[HSE06 with spin-orbit coupling] orthorhombic K2BaHgSb2 (Pmc21, No. 26): Rashba spin-orbit coupling parameter at the bottom of the conduction band in HSE06 = 1.24 eV Å, uniaxial spin fraction at the CB edge (HSE06) = 100 %, HSE06-calculated overall uniaxial share of spin polarisation at the conduction band edge = 100 %, valley splitting at the valence band maximum (HSE06) = 0.000 meV, offset of the smallest direct gap above the band gap from the HSE06 hybrid functional with spin-orbit interaction = 0.00 eV